First-principles data

| compound | method | zero-spin state above the triplet [eV] |
|---|---|---|
| neutral OV center in 3C-SiC with two Ge cap atoms under (+1.5, +1.5, −1.5)% strain | r2SCAN with broken-symmetry determinants | 0.15 |
| diamond NV⁻ (cap-site Ge) | r2SCAN energies of spin-polarised determinants | 0.15 |
| NV⁻ in strained 3C-SiC (back-site C, ε = (−1, −0.8, +0.5)%) | r2SCAN with broken-symmetry determinants | 0.12 |